Within HSE06 on r2SCAN geometries, a Zn atom (bonded to 4 O at 1.87 to 2.07 Å) in amorphous In-Zn oxide (In:Zn = 1:3) (defect-free, quenched sample 7) (remark: such values missed their lab check; a learned potential made the glass) is found to have an electric quadrupole interaction constant C_Q(⁶⁷Zn) of -23.0 MHz.
A Zn atom (bonded to 4 O; 3.68 Å from the defect) at an O vacancy (charge 0; the missing O was bonded to 1 In and 3 Zn; nearest metals Zn at 1.5 Å, Zn at 1.7 Å, Zn at 1.8 Å, In at 2.8 Å and In at 2.9 Å) in amorphous InZnO_x (In/Zn = 1/2) was studied in HSE06 on r2SCAN geometries (remark: such values missed their lab check; a learned potential made the glass), where its electric quadrupole interaction constant C_Q(⁶⁷Zn) equals 14.8 MHz.
A Zn atom (bonded to 4 O at 1.94 to 2.03 Å) (the 2nd highest in coupling of 3 such) in amorphous InZnO_x (In/Zn = 1/5) (quenched sample no. 6, free of defects) was studied in HSE06 on r2SCAN geometries (remark: such values missed their lab check; a learned potential made the glass), where its electric quadrupole interaction constant C_Q(⁶⁷Zn) equals 14.1 MHz.
Within r²SCAN, a Zn atom (bonded to 4 O at 1.90 to 2.07 Å) in amorphous InGaZnO_x (In/Ga/Zn molar ratio 1/3/6) (quenched sample no. 6, free of defects) (remark: such values missed their lab check; a learned potential made the glass) is found to have an electric quadrupole interaction constant C_Q(⁶⁷Zn) of -22.3 MHz and an electric-field-gradient (EFG) asymmetry η of 0.67.
Within r²SCAN, a Zn atom (bonded to 4 O; 2.93 Å from the defect) at an O vacancy holding one H (charge -1; as H on metal; the missing O was bonded to 2 Ga and 1 Zn; nearest metals Ga at 1.2 Å, Ga at 1.7 Å, Zn at 2.7 Å, Ga at 3.5 Å and Zn at 3.6 Å) in amorphous GaZnO_x (Ga/Zn = 1/1) (remark: such values missed their lab check; a learned potential made the glass; metals trap two of the electrons) is found to have an electric quadrupole interaction constant C_Q(⁶⁷Zn) of 18.3 MHz and an electric-field-gradient (EFG) asymmetry η of 0.70.
A Zn atom (bonded to 4 O; to 5 O without the defect; 2.16 Å from the defect) at an O vacancy holding one H (charge +1; as H on metal; the missing O was bonded to 2 Ga and 1 Zn; nearest metals Ga at 1.8 Å, Ga at 1.9 Å, Zn at 2.2 Å, Ga at 2.9 Å and Zn at 3.4 Å) in amorphous InGaZnO_x (In/Ga/Zn molar ratio 1/3/2) was studied in r²SCAN (remark: such values missed their lab check; a learned potential made the glass), where its electric quadrupole interaction constant C_Q(⁶⁷Zn) equals 51.2 MHz and its electric-field-gradient (EFG) asymmetry η equals 0.30.
Within r²SCAN, a Zn atom (bonded to 3 O; to 4 O without the defect; 2.33 Å from the defect) at an O vacancy (charge +2; the missing O was bonded to 2 Ga and 1 Zn; nearest metals Zn at 2.3 Å, Ga at 2.9 Å, Ga at 2.9 Å, Zn at 3.0 Å and Zn at 3.2 Å) in amorphous GaZnO_x (Ga/Zn = 1/5) (remark: such values missed their lab check; a learned potential made the glass; includes a lasting rearrangement of the glass) is found to have an electric quadrupole interaction constant C_Q(⁶⁷Zn) of 48.9 MHz and an electric-field-gradient (EFG) asymmetry η of 0.50.
Within r²SCAN, a Zn atom (neighbours O at 2.00, 2.02, 2.04 and 2.17 Å; H at 1.67 Å; nearest metal Ga at 2.89 Å; 1.67 Å from the defect) at interstitial H (charge -1; as H on metal; nearest metals Zn at 1.7 Å, In at 1.8 Å, Ga at 2.8 Å, Ga at 2.9 Å and Ga at 3.4 Å) in amorphous InGaZnO_x (In/Ga/Zn molar ratio 1/4/1) (remark: such values missed their lab check; a learned potential made the glass; usually not the lowest form at this charge; the sign means little, as η is near 1) is found to have an electric quadrupole interaction constant C_Q(⁶⁷Zn) of 15.3 MHz and an electric-field-gradient (EFG) asymmetry η of 0.97.